With r2SCAN, we obtain for RhPdPtSn in Pmmm an interband ε2 (3 eV) of 19 and an interband ε2 (5 eV) of 7.0.

With r2SCAN, we obtain for Ir$_3$Ni$_3$Ti$_2$ in Pmmm an interband ε2 (0.5 eV) of 78, an interband ε2 (0.75 eV) of 49, an interband ε2 (1 eV) of 36, an interband ε2 (1.25 eV) of 33, an interband ε2 (1.5 eV) of 37 and an interband ε2 (2 eV) of 46.

Calculations on PtBi3Te in P21/m with r²SCAN+rVV10 yield an interband ε2 (0.5 eV) of 56, an interband ε2 (0.75 eV) of 53, an interband ε2 (1 eV) of 46, an interband ε2 (1.25 eV) of 40, an interband ε2 (1.5 eV) of 37 and an interband ε2 (2 eV) of 29.

With r2SCAN, we obtain for BaIrO$_3$ (barium iridate) in P6$_3$/mmc an interband ε2 (0.5 eV) of 0.46, an interband ε2 (0.75 eV) of 0.04, an interband ε2 (1 eV) of 0.09, an interband ε2 (1.25 eV) of 0.25, an interband ε2 (1.5 eV) of 0.18 and an interband ε2 (2 eV) of 0.06.

With r2SCAN, we obtain for MgAu2Al in Fm-3m an interband ε2 (0.5 eV) of 49, an interband ε2 (0.75 eV) of 22, an interband ε2 (1 eV) of 18, an interband ε2 (1.25 eV) of 15, an interband ε2 (1.5 eV) of 30 and an interband ε2 (2 eV) of 29.

Calculations on GePd$_2$Sr in Pmmn with r2SCAN yield an interband ε2 (3 eV) of 6.6 and an interband ε2 (5 eV) of 6.4.

With r2SCAN, we obtain for LaYCuZn in P4mm an interband ε2 (0.5 eV) of 67, an interband ε2 (0.75 eV) of 51, an interband ε2 (1 eV) of 34, an interband ε2 (1.25 eV) of 24, an interband ε2 (1.5 eV) of 17 and an interband ε2 (2 eV) of 14.

With r2SCAN, we obtain for Ba2PtCu6Ga in R-3m an interband ε2 (0.5 eV) of 42, an interband ε2 (0.75 eV) of 42, an interband ε2 (1 eV) of 32, an interband ε2 (1.25 eV) of 21, an interband ε2 (1.5 eV) of 25 and an interband ε2 (2 eV) of 15.